First-principles data

When MgSnN2 (R-3m) is calculated with HSE06 hybrid DFT, the electron effective mass is 0.20 mₑ. When Mn2FeNi3 (P4/mmm) is calculated with mBEEF (remark: doubtful: it includes the strain energy of another functional's geometry), the formation energy per atom is 0.00 eV per atom. When V3GaN (Cmcm) is calculated with r2SCAN meta-GGA, the lattice constant a is 2.965 Å, the b lattice parameter is 10.14 Å, the unit-cell edge length c is 7.819 Å, the density is 6.687 g cm⁻³ and the mean nearest-neighbour distance is 2.103 Å. When TiAg2Al (Fm-3m) is calculated with AM05, the bulk modulus is 131 GPa. When ordered Mg0.5Hg0.5Se (Cm) is calculated with PBEsol+D3(BJ) (remark: doubtful: it includes the strain energy of another functional's geometry), the ΔE relative to the Cm configuration is 0.440 meV/atom. We ran DFT (PBEsol) on In2Al2AsSb3 (Fmm2) (remark: without LO-TO splitting) and found that its highest-frequency Γ mode without LO–TO splitting is 320 cm⁻¹. We ran PET-OMAD-S (machine-learned potential) on PdAu (R-3m) (biaxially strained by +3% in the (11-20) plane) and found that its strain-induced change in total energy is 20.10 meV/atom and its mean in-plane normal stress in the tension-positive convention is 6.909 GPa. When Y3Co7Pt2 (R-3m) is calculated with SevenNet-0 (machine-learned potential), the lowest ω_opt(Γ) (< 0 if imaginary) is 57.67 cm⁻¹.